formula, symmetry, system, method, remark, formation energy with the Fermi level at midgap [eV]
ZnGa2SiAs4, I-42m, "Ga vacancy, in the growth that favours it most", r²SCAN with HSE06 band edges, further charges may be stable, 2.03
H-type La2Si2O7, P-1, "O vacancy, site 2i at 0.06 0.98 0.15, in the growth that favours it most", r²SCAN with HSE06 band edges, further charges may be stable, 0.99